Computed values

Ga₇As₂Sb₅ (#119), Te substitutional on Sb (site 3 of 3), 1 in 10 by MACE-MPA-0 (machine-learned potential) => substitutional energy -0.20 eV
SnGeSe4, Bi substituting for Sn in a sheet, 1 in 4 by DFT-LDA (remark: doubtful: it includes the strain energy of another functional's geometry) => substitutional energy 0.77 eV
Rb2HgGeSe4 (I-4), Ra substituting for Rb (8-fold site), 1 in 8 by HSE => substitutional energy -0.72 eV
GaAl₃N₂Sb₂ (#35), Se substitutional on Sb, 1 in 8 by MS-B86bl (remark: doubtful: it includes the strain energy of another functional's geometry) => substitutional energy -0.77 eV
AgIn₃Sn₂S₈ (#160), Br substitutional on S (next to 1 Ag, 2 In and 1 Sn), 1 in 16 by DFT-LDA (remark: doubtful: it includes the strain energy of another functional's geometry) => substitutional energy -0.64 eV
Ti₄InC₂P (#187), Ta substitutional on Ti (site 2 of 2), 1 in 16 by SevenNet-0 (machine-learned potential) => substitutional energy 0.36 eV
Ti₆O₇ (#12), N substitutional on O (site 3 of 4), 1 in 14 by GGA-PBEsol => substitutional energy 2.71 eV
Rb₂CaBr₄ (#12), Se substitutional on Br (next to 2 Ca), 1 in 20 by BEEF-vdW (remark: doubtful: it includes the strain energy of another functional's geometry) => substitutional energy 2.59 eV
BaAg₂BSe₄ (#121), Al substitutional on B, 1 in 4 by HSE => substitutional energy -1.97 eV
ferroelectric LiNbO₃ (#161), Bi substitutional on Nb, 1 in 8 by r2SCAN+D3(BJ) => substitutional energy 7.35 eV
InGa3P3As (R3m), Si substituting for As, 1 in 4 by HSE (remark: doubtful: it includes the strain energy of another functional's geometry) => substitutional energy 1.60 eV
YPtAg₂ (#139), Cu substitutional on Ag, 1 in 18 by r2SCAN+SOC (remark: doubtful: it includes the strain energy of another functional's geometry) => substitutional energy 0.29 eV
RuBi₂O₆ (#12), S substitutional on Bi (8-fold site), 1 in 8 by GGA-PBEsol => substitutional energy 1.32 eV
stannite Cu₂HgGeS₄, As substitutional on Hg, 1 in 4 by GGA-PBEsol => substitutional energy 1.56 eV
antiperovskite Sc₃InN, Pb substitutional on In, 1 in 7 by GGA-PBEsol => substitutional energy 0.17 eV
PtSbSe (P213), Bi substituting for Sb, 1 in 16 by vdW-DF3-opt2 (remark: doubtful: it includes the strain energy of another functional's geometry) => substitutional energy 0.21 eV